First-principles data

[r2SCAN] Σ57 (227)[1-10] symmetric tilt grain boundary in fcc Cu (remark: a lower structure may exist): shortest copper-copper distance = 2.36 Å